Calculated properties

## L12 Pt3In, +2.4% uniaxial strain along [001]
LDA results
density of states within about 0.2 eV of the Fermi level: 0.746 states/eV per atom
mean Fermi velocity: 3.966 10⁵ m/s
energy relative to the unstrained cell: 4.614 meV/atom
uniaxial stress, positive in tension: 3.810 GPa

## Sn2TeSe4S2 (C2)
r2SCAN+rVV10 results
remark: without LO-TO splitting
top optical phonon: 293 cm⁻¹

## Cd3Mn2SeTe4 (I-4m2)
PBEsol results
remark: not the ground state; without LO-TO splitting
top optical phonon: 202 cm⁻¹

## WSTe (P-3m1), +0.8% biaxial strain in the (0001) plane
rev-vdW-DF2 results
volume: 21.9 Å³ per atom

## MgScNO (P4/mmm)
LDA results
volume: 10.1 Å³ per atom

## ordered In0.8Al0.2As (R3m)
PBEsol results
energy of formation: -0.23 eV per atom

## HfTa2N (P4/nmm)
vdW-DF results
energy of formation: -0.91 eV per atom

## As3BN4 (P-43m)
HSE06 results
lowest optical phonon at the zone centre (negative if imaginary): -271.3 cm⁻¹

## PbGe (P3m1)
PBEsol results
lowest optical phonon at the zone centre (negative if imaginary): 19.03 cm⁻¹

## ordered Ga0.75Al0.25As0.5Sb0.5 (R3m), +2% uniaxial strain along [1-100]
GAM results
volume: 28.4 Å³ per atom

## Ca4Sn3As5 (Cm)
r2SCAN results
volume: 25.1 Å³ per atom

## B7NAs6 (I-4m2)
mTASK results
hole mass (harmonic mean over directions): 0.224 m_e